Computed values

Within r²SCAN+D3(BJ), In2AlGa3N6 (P1) is found to have an effective mass of electrons of 0.15 m_0.
Within r2SCAN, Sr2Sn (Fm-3m) is found to have an effective mass of electrons of 0.53 m_0.